Simulation summary

Crystal, Space group, Case, Method, Remark, Result, experiment
Si2CGe, "R3m, #160", "(11-20) facet, 5.1 Å film", MACE-MPA-0 (machine-learned potential), -, surface energy 0.9 J/m², -
trititanium pentoxide, -, "thin (001)-oriented layer, about 10 Å thick", GGA-PBEsol, -, lattice constant a 3.759 Å; lattice constant b 9.742 Å; mean distance to the nearest neighbour 1.883 Å; height between the outermost atoms 8.609 Å, -
Ti2TaNiPd2Ge3, "Amm2, #38", -, GGA-PBEsol, -, energy of formation -0.6 eV per atom, -
β-Si3N4, P63/m, "neutral N vacancy (site 2 of 2), 42-atom cell", LDA, "doubtful: the moment doesn't fit the electron count, so bands are partly filled on this k-mesh", theoretical widest gap near the Fermi level 1.297 eV; theoretical gap between filled and empty levels 0.000 eV, undoped Si3N4 (amorphous): band gap 5.0 eV (approximate value)
InSbSe2Te, -, "Sn substituting for Sb in a sheet, 14.3% Sn", GGA-PBEsol, doubtful, net spin moment of the cell 0.394 μB; largest spin moment on one atom 0.035 μB, -
ScInSiGeO7, P1, -, HSE, doubtful: it includes the strain energy of another functional's geometry, energy of mixing from ScInSi2O7 and ScInGe2O7 in the C2 structure 5.806 meV/atom, -
Sr2MnSnO6, P-3m1, -, GGA-PBE, -, bulk modulus 65 GPa, -
HfZr7N8, "C2/m, #12", "Nb_Zr (site 2 of 4), 1 in 14", r²SCAN, -, lattice constant a 11.19 Å; lattice constant b 6.458 Å; lattice constant c 5.597 Å; mean distance from the doped site to its 6 nearest neighbours 2.308 Å; change in volume per atom -0.671 %, -
cobalt monosilicide, -, "thin (110)-oriented layer, about 10 Å thick, with Ir for the outermost Co", WC, -, net moment 0.2 μB per atom, -
NaSi2, P4132, "neutral Na-on-Si antisite, 24-atom cell", r²SCAN, -, theoretical gap between filled and empty levels 0.000 eV, -
TaNbCN, Pmm2, "neutral C vacancy (next to 2 Nb and 4 Ta), 32-atom cell, from the pure elements", r²SCAN, -, defect formation energy 1.8 eV, -
HfZr3O8, "Pmm2, #25", "Sb_Zr (site 1 of 2), 1 in 6", AM05, -, net spin moment of the cell 0.958 μB; largest spin moment on one atom 0.136 μB, -